## GaIn4N5 [Cmc21]
r²SCAN+rVV10 results
theoretical density: 6.85 g/cm³
formation energy with respect to competing phases: 15 meV/atom
cohesion energy: 3.99 eV atom⁻¹

## ReRuOs [Ama2]
r2SCAN results
theoretical density: 18.83 g/cm³
formation energy with respect to competing phases: 11 meV/atom
cohesion energy: 7.40 eV atom⁻¹
density of states at the Fermi level: 0.66 per eV per atom

## Ga2Si2O7 [C2/c]
r2SCAN results
theoretical density: 4.21 g/cm³
formation energy with respect to competing phases: 27 meV/atom
cohesion energy: 5.74 eV atom⁻¹

## Cu2BeSiO4 [Pc]
r2SCAN results
theoretical density: 4.91 g/cm³
formation energy with respect to competing phases: 155 meV/atom
cohesion energy: 5.35 eV atom⁻¹

## Th2YH6 [P-3m1]
PBEsol results
theoretical density: 8.12 g/cm³
formation energy with respect to competing phases: 9 meV/atom
density of states at the Fermi level: 0.21 per eV per atom

## PtSi2As2 [P21/c]
r2SCAN results
theoretical density: 7.24 g/cm³
formation energy with respect to competing phases: 136 meV/atom
cohesion energy: 4.40 eV atom⁻¹
density of states at the Fermi level: 0.12 per eV per atom

## spinel Mg2GeO4
r2SCAN results
theoretical density: 4.39 g/cm³
formation energy with respect to competing phases: -18 meV/atom
cohesion energy: 5.23 eV atom⁻¹
measured: density 4.389 g/cm³ (spinel, single crystal, 298 K)

## PrIr2Si2 [Pnma]
r2SCAN results
theoretical density: 10.34 g/cm³
formation energy with respect to competing phases: 164 meV/atom
density of states at the Fermi level: 0.60 per eV per atom

## antiperovskite BiCa3N
r2SCAN results
theoretical density: 4.89 g/cm³
formation energy with respect to competing phases: -124 meV/atom
cohesion energy: 3.88 eV atom⁻¹

## CaAs2P [P-1], no spin
r2SCAN results
theoretical density: 4.09 g/cm³
cohesion energy: 3.50 eV atom⁻¹
density of states at the Fermi level: 0.006 per eV per atom

## MoWO3 [R3c]
r²SCAN+U results
theoretical density: 9.08 g/cm³
formation energy with respect to competing phases: 169 meV/atom

## AlGa2Li4 [R-3m]
r2SCAN results
theoretical density: 3.02 g/cm³
formation energy with respect to competing phases: 59 meV/atom
cohesion energy: 2.48 eV atom⁻¹
density of states at the Fermi level: 0.23 per eV per atom

## As2SeS2 [C2/c]
r²SCAN+rVV10 results
theoretical density: 3.76 g/cm³
formation energy with respect to competing phases: 33 meV/atom
cohesion energy: 3.13 eV atom⁻¹

## NbTiScB6 [R3m]
r2SCAN results
theoretical density: 5.05 g/cm³
formation energy with respect to competing phases: 12 meV/atom
cohesion energy: 6.80 eV atom⁻¹
density of states at the Fermi level: 0.10 per eV per atom

## MgSiAs2 [Pna21]
r2SCAN results
theoretical density: 3.57 g/cm³
cohesion energy: 3.45 eV atom⁻¹

## Dy2Ge6O2Se7 [P-3m1]
r²SCAN+rVV10 results
theoretical density: 6.41 g/cm³
formation energy with respect to competing phases: 78 meV/atom

## Mo6In2Se7 [R3]
r2SCAN results
theoretical density: 7.06 g/cm³
formation energy with respect to competing phases: 54 meV/atom
cohesion energy: 4.25 eV atom⁻¹

## MnCoNiSi [F-43m]
r2SCAN results
theoretical density: 7.30 g/cm³
formation energy with respect to competing phases: 43 meV/atom
cohesion energy: 4.78 eV atom⁻¹
density of states at the Fermi level: 0.34 per eV per atom

## K5CuO4 [C2/c]
r²SCAN+U results
theoretical density: 2.73 g/cm³

## BiPtTh [F-43m]
r²SCAN+rVV10 results
theoretical density: 12.95 g/cm³
formation energy with respect to competing phases: 160 meV/atom
cohesion energy: 5.93 eV atom⁻¹
density of states at the Fermi level: 1.07 per eV per atom

## Nb9Zr [P4/m]
r2SCAN results
theoretical density: 8.33 g/cm³
formation energy with respect to competing phases: 34 meV/atom
cohesion energy: 6.32 eV atom⁻¹
density of states at the Fermi level: 1.55 per eV per atom

## NdCa4O5 [I4/m]
r2SCAN results
theoretical density: 4.48 g/cm³
formation energy with respect to competing phases: 71 meV/atom
density of states at the Fermi level: 0.19 per eV per atom

## alpha-VNaO2
r²SCAN+U results
theoretical density: 4.21 g/cm³
formation energy with respect to competing phases: -51 meV/atom

## AlGaI4 [P212121]
r2SCAN results
theoretical density: 3.81 g/cm³
formation energy with respect to competing phases: 4 meV/atom
cohesion energy: 2.56 eV atom⁻¹

## alpha-LiBO2
r2SCAN results
theoretical density: 2.24 g/cm³
formation energy with respect to competing phases: 16 meV/atom
cohesion energy: 5.91 eV atom⁻¹
measured: density 2.18 g/cm³

## CsSbTe2Se2 [P-1]
r²SCAN+rVV10 results
theoretical density: 5.02 g/cm³
formation energy with respect to competing phases: 57 meV/atom
cohesion energy: 2.82 eV atom⁻¹

## GeSi2As [P-3m1]
r²SCAN+D4 results
theoretical density: 3.83 g/cm³
formation energy with respect to competing phases: 41 meV/atom

## RuMg2B6 [Pbam]
r²SCAN+rVV10 results
theoretical density: 4.26 g/cm³
formation energy with respect to competing phases: -38 meV/atom
cohesion energy: 5.61 eV atom⁻¹
density of states at the Fermi level: 0.24 per eV per atom

## V4Nb2O9 [P-3c1]
r²SCAN+U results
theoretical density: 5.34 g/cm³
formation energy with respect to competing phases: -8 meV/atom

## NbS2 [R-3m]
r²SCAN+D4 results
theoretical density: 4.31 g/cm³
formation energy with respect to competing phases: 50 meV/atom
density of states at the Fermi level: 0.63 per eV per atom
measured: NbS2 (rhombohedral, R3m): density 4.4 g/cm³ (298 K)

## Ta4Cu2O11 [C2/c]
r²SCAN+U results
theoretical density: 8.16 g/cm³
formation energy with respect to competing phases: 21 meV/atom

## Cd5Hg3As4Br4 [P2/m]
r²SCAN+rVV10 results
theoretical density: 6.39 g/cm³
formation energy with respect to competing phases: 28 meV/atom